Simulation summary

Crystal	Case	Functional	Remark	¹¹⁵In nuclear quadrupole coupling constant (C_Q) [MHz]	Electric field gradient asymmetry parameter
amorphous InGaZnO4 of low density (5.53 g/cm³)	In atom (neighbours O at 2.14, 2.14, 2.19, 2.31 and 2.38 Å; H at 1.81 Å; nearest metal Zn at 3.17 Å; 1.81 Å from the defect) at interstitial H (charge -1; as H on metal; nearest metals In at 1.8 Å, In at 2.0 Å, In at 3.3 Å, Zn at 3.4 Å and Ga at 3.4 Å)	LAK on r2SCAN geometries	such values missed their lab check, which had only other elements; a learned potential made the glass; usually not the lowest form at this charge	-156	0.28